First-principles data

| formula | case | method | remark | result |
|---|---|---|---|---|
| bare W(110) | reaction MoOCl4 → MoOCl3* + Cl* at a full inhibitor layer of ethanol (bound by EtOH → C2H5O* + ½ H2; 6.7 per nm²), 1.48 nm² cell | rev-vdW-DF2//r2SCAN+rVV10 | not checked against measurements; the top may be a constrained point on the way into the layer | transition-state energy (relative to the separated reactants) 0.14 eV |
| a-Al₂O₃ with an OH site density of 7.2 sites/nm² | reaction MoCl5 → MoCl4* + Cl* at a full inhibitor layer of CF3C2H4SH (bound by CF3C2H4SH + OH* → C3H4SF3* + H2O; 2.7 per nm²), 1.11 nm² cell | HSE06-D3(BJ)//r2SCAN+rVV10 | not checked against measurements; from a constrained structure, not a true saddle; one patch of a glass that a learned potential made; the slab has a lower form | transition-state energy (relative to the separated reactants) -0.41 eV; activation barrier (from the adsorbed state) 1.54 eV; shift of the transition-state energy by the inhibitor (inhibited less uninhibited surface, each at its best site) 1.55 eV |